First-principles data

1. ThTi2O6 in C2/c, -0.5% uniaxial deformation along [010]: PBEsol m_h* (harmonic average over directions) 2.378 mₑ, E_strained − E_unstrained 0.165 meV per atom, tension-positive uniaxial stress -0.856 GPa
2. GaSc2BN4 in P3m1: PBEsol m_h* (harmonic average over directions) 0.629 mₑ
3. HInO2 in Pmn21: r2SCAN+D4 m_h* (harmonic average over directions) 1.138 mₑ
4. Si2SnGeO8 in Cmm2: LDA m_h* (harmonic average over directions) 1.352 mₑ
5. MoWTe4 in P-6m2: rev-vdW-DF2 (remark: doubtful) m_h* (harmonic average over directions) 1.418 mₑ
6. ordered Zr0.25Ti0.75O2 in Cm: PBE m_h* (harmonic average over directions) 3.422 mₑ
7. SrPbZr2O6 in Pmm2, -1.6% biaxial strain parallel to (010): PBEsol (remark: doubtful) m_h* (harmonic average over directions) 1.774 mₑ
8. TiGeN2O in Cm, +4.5% shear strain between [001] and [010]: PBEsol m_h* (harmonic average over directions) 1.581 mₑ, E_strained − E_unstrained 2.316 meV per atom, shear stress 1.173 GPa
9. YNbO4 in P-4m2, under 4 GPa: revTPSS (remark: doubtful) m_h* (harmonic average over directions) 1.338 mₑ
10. Mg2ZnO3 in P-3m1: r²SCAN m_h* (harmonic average over directions) 1.106 mₑ
11. Ga3PAs2 in P3m1, -3% uniaxial deformation along [1-100]: PBEsol m_h* (harmonic average over directions) 0.141 mₑ, E_strained − E_unstrained 7.824 meV per atom, tension-positive uniaxial stress -3.721 GPa
12. SnZr5N8 in F-43m: vdW-DF-cx (remark: doubtful) m_h* (harmonic average over directions) 0.642 mₑ